Within r2SCAN meta-GGA, Cl replacing S (Cl_S) (next to 3 Cd and 1 Hg) in CdHgZnS₃ in Cm (1 in 18) is found to have a lattice parameter along the a axis of 13.42 angstrom, a lattice parameter b of 4.036 angstrom, a c-axis length of 11.68 angstrom, an avg. dopant–NN distance (4 neighbors) of 2.791 angstrom and a relative variation of the volume per atom of 1.789 %. S replacing As (S_As) (site 4 of 4) in Ga₃Al₂PAs₄ in R3m (25% S) was studied in r2SCAN meta-GGA, where its lattice parameter along the a axis equals 4.036 angstrom, its c-axis length equals 47.23 angstrom, its avg. dopant–NN distance (4 neighbors) equals 2.382 angstrom and its relative variation of the volume per atom equals -0.342 %. Within GGA-PBEsol, HfZrSiGe in Pmn2₁ is found to have a lattice parameter along the a axis of 3.820 angstrom, a lattice parameter b of 6.938 angstrom, a c-axis length of 5.285 angstrom, a density ρ of 8.783 g cm⁻³, a mean nearest-neighbour distance of 2.621 angstrom and an average nearest-neighbor distance around Zr (CN = 7) of 2.785 angstrom. A 2D sheet of BiSbSe₂Te in R3m (1 layer) was studied in revPBE+D3(BJ), where its valence band maximum below the vacuum level equals 5.43 eV. Within rSCAN, a (001) slab of C49 titanium disilicide in Cmcm (5.3 Å film) is found to have a density of states within about 0.2 eV of the Fermi energy of 0.471 states/eV per atom. Within PET-MAD-S 1.6 (machine-learned potential), ordered HgSe₀.₂₅S₀.₇₅ in P4̄3m is found to have an elastic Debye temperature θ_D of 144.8 K. Within r2SCAN meta-GGA, the (0001) surface of Nb2WMo2 in R-3m (13.8 Å film) (remark: doubtful: it includes the strain energy of another functional's geometry) is found to have a surface energy per unit area of 3.49 J/m^2. A (100) slab of Ti₂PtNiSi₂ in Pmn2₁ (3.7 Å film) was studied in r²SCAN+rVV10, where its density of states within about 0.2 eV of the Fermi energy equals 0.719 states/eV per atom. wurtzite AlN in P63mc was studied in PBE0@PBE, where its calculated maximum bandgap in the neighbourhood of the Fermi energy equals 6.179 eV and its calculated energy gap between occupied and unoccupied states equals 6.179 eV. Measurements on it find a band gap of 6.2 eV (wurtzite, 298 K). PbB₂C₂ in I4/mcm was studied in optB88-vdW, where its volume per atom equals 12.4 Å³/atom. Within r2SCAN meta-GGA, a (110) slab of Mn₂FeNi in P4/mmm (8.0 Å film) (remark: doubtful: it includes the strain energy of another functional's geometry) is found to have a surface energy per unit area of 2.54 J/m^2. Within PBEsol+D3(BJ), Pb replacing In (Pb_In) (next to 1 As and 3 P) in In₂AlPAs₂ in P3m1 (1 in 8) (remark: doubtful: the moment doesn't fit the electron count, so bands are partly filled on this k-mesh) is found to have a net spin magnetic moment per cell of 0.545 μ_B and a maximum spin magnetic moment on a single atom of 0.056 μ_B. A neutral O interstitial defect (Oᵢ) in B1 tantalum carbide (32-atom cell, C-rich) was studied in MACE-MPA-0 (machine-learned potential), where its ΔE_f equals 2.45 eV. Within r2SCAN meta-GGA, a (110) slab of B19 Mg₀.₅Cd₀.₅ (4.1 Å film) is found to have a calculated E_gap of 0.00 eV. A (010)-oriented slab of WGeSi (about 8 Å thick ({001} on the underlying tetragonal axes), with Pt for the outermost Ge) was studied in DFT-LDA, where its work function Φ equals 4.86 eV. Within PBE+D3(BJ), ordered In₀.₅Ga₀.₅Se in Pmn2₁ is found to have a volume per atom of 26.8 Å³/atom. Within HSE06@PBE, a neutral W-on-Mo antisite (site 1 of 2) in WMo3S6Se2 in P-6m2 (36-atom cell) is found to have a calculated maximum bandgap in the neighbourhood of the Fermi energy of 1.269 eV and a calculated energy gap between occupied and unoccupied states of 1.269 eV. Cs₃AgCl₄ in Pm3̄m was studied in GGA-PBEsol, where its calculated E_gap equals 1.73 eV. Within MS2, Ga replacing Sn (Ga_Sn) in ordered Sn₀.₅Ge₀.₅Se₂ in I4̄ (1 in 5) is found to have a net spin magnetic moment per cell of 0.927 μ_B and a maximum spin magnetic moment on a single atom of 0.082 μ_B. A (001) slab of B20 PtAl (9.8 Å film) was studied in GGA-PBE, where its work function Φ equals 4.50 eV. Within DFT-LDA, a 2D sheet of CaAsTe₃ in R3̄ (1 layer) is found to have a calculated min. direct gap of 0.719 eV. A (112̄0) slab of PdAuSn₂ in P3̄m1 (8.5 Å film) was studied in GGA-PBE, where its work function Φ equals 4.41 eV. A (0001) slab of A-type lutetia (17.2 Å film) was studied in rSCAN, where its calculated E_gap equals 4.35 eV. Experiment gives bulk Lu2O3 (Ia-3) a band gap of 5.5 eV. ordered In₁.₅Ga₀.₅O₃ in R3 was studied in DFT-LDA (remark: doubtful: it includes the strain energy of another functional's geometry), where its enthalpy of mixing ΔH_mix from the R3̄c end members Ga₂O₃ and In₂O₃ equals 18.93 meV per atom.